According to r²SCAN, a near-interface Si DB (three O back bonds) in nitrided SiO2 on Si(110) (6.1 Å into the amorphous SiO2 from interface 1, total charge 0, reaction: Si• + H2 → Si-H + H) (remark: one path at one site in one model; the same calculation in HSE06 missed its lab check) has an energy of the initial state relative to the neutral dangling bond alone and H2 in the gas of -0.02 eV, an energy of the transition state relative to the neutral dangling bond alone and H2 in the gas of 0.44 eV, an energy of the final state relative to the neutral dangling bond alone and H2 in the gas of 0.38 eV and a reaction energy from separated reactants to separated products of 0.45 eV.
According to HSE06, a first-layer C_Si antisite with one dangling bond and three C nearest neighbors close to the SiO2 interface on the polar surfaces of 4H-SiC (model 4) (0.9 Å into the 4H-SiC from interface 1, the Si face, (0001), of 4H-SiC against SiO2, total charge 0, reaction: C• + H2 → C-H + H) (remark: one path at one site in one model; this method missed its lab check) has an energy of the initial state relative to the neutral dangling bond alone and H2 in the gas of 0.20 eV, an energy of the transition state relative to the neutral dangling bond alone and H2 in the gas of 0.76 eV, an energy of the final state relative to the neutral dangling bond alone and H2 in the gas of 0.58 eV and a reaction energy from separated reactants to separated products of 0.45 eV.